Simulation summary

SevenNet-0 (machine-learned potential) predicts that the (110) surface of Ba2AgSb (Fm-3m) (11.6 Å film) has a surface energy of 0.28 J/m2.